Calculated properties

Q: What does r²SCAN give for orthorhombic ordered SnS1.5Te0.5 [Ima2, #46] (remark: doubtful: it includes the strain energy of another functional's geometry)?
A: The energy of formation is -0.37 eV/atom.